First-principles data

[RPBE on rescaled r2SCAN geometries] intermetallic Ni2Al3 (P-3m1), freestanding [0001]-oriented nanowire, 0.84 nm in diameter,, 20 atoms per unit cell, composition Al12Ni8, T = 300 K, transport along the wire axis (remark: not checked against measurements): ballistic conductance Gb = 7.34 G₀, area-specific ballistic conductance G_bal/A = 0.991 ×10¹⁵ S/m², ballistic conductance per unit area relative to bulk = 2.21, σ/σ_bulk in the constant relaxation time approximation with τ = τ_bulk = 1.16
[RPBE on rescaled PBEsol geometries] nickel (Fm-3m), freestanding [111]-oriented nanowire, 0.47 nm in diameter,, periodic cell of 10 atoms, current parallel to the wire, at 300 K (remark: not checked against measurements; a lower magnetic state may have been missed; very sensitive to the Fermi level): ballistic conductance at -0.2 eV relative to the Fermi level = 2.37 G₀, ballistic conductance at -0.1 eV relative to the Fermi level = 2.49 G₀, ballistic conductance at +0.1 eV relative to the Fermi level = 3.91 G₀, ballistic conductance at +0.2 eV relative to the Fermi level = 3.69 G₀
[r2SCAN] hafnium disilicide (Cmcm), freestanding [001]-oriented nanowire, 1.3 nm in diameter,, 30 atoms per unit cell, composition Hf10Si20, T = 300 K, transport along the wire axis (remark: not checked against measurements): ballistic conductance Gb = 5.94 G₀, area-specific ballistic conductance G_bal/A = 0.345 ×10¹⁵ S/m², ballistic conductance per unit area relative to bulk = 0.826, σ/σ_bulk in the constant relaxation time approximation with τ = τ_bulk = 0.432
[PBEsol + non-self-consistent spin-orbit coupling on rescaled r2SCAN geometries] gold dialuminide (Fm-3m), freestanding [110]-oriented nanowire, 1.07 nm in diameter,, 21 atoms per unit cell, composition Al14Au7, T = 300 K, transport along the wire axis (remark: not checked against measurements; partly reconstructed from the ideal cut): ballistic conductance Gb = 6.34 G₀, area-specific ballistic conductance G_bal/A = 0.552 ×10¹⁵ S/m², ballistic conductance per unit area relative to bulk = 0.829, σ/σ_bulk in the constant relaxation time approximation with τ = τ_bulk = 0.516
[RPBE on rescaled r2SCAN geometries] titanium disilicide (Fddd), freestanding [100]-oriented nanowire, 2.03 nm in diameter,, axes chosen so that a < b < c, 111-atom Ti37Si74 repeat unit, axial transport at 300 K (remark: not checked against measurements): ballistic conductance Gb = 20.3 G₀, area-specific ballistic conductance G_bal/A = 0.474 ×10¹⁵ S/m², ballistic conductance per unit area relative to bulk = 0.717, σ/σ_bulk in the constant relaxation time approximation with τ = τ_bulk = 0.396
[RPBE on rescaled r2SCAN geometries] palladium monosilicide (Pnma), freestanding [001]-oriented nanowire, 0.61 nm in diameter,, 12 atoms per unit cell, composition Pd6Si6, T = 300 K, transport along the wire axis (remark: not checked against measurements): ballistic conductance at -0.2 eV relative to the Fermi level = 1.95 G₀, ballistic conductance at -0.1 eV relative to the Fermi level = 1.13 G₀, ballistic conductance at +0.1 eV relative to the Fermi level = 1.08 G₀, ballistic conductance at +0.2 eV relative to the Fermi level = 1.03 G₀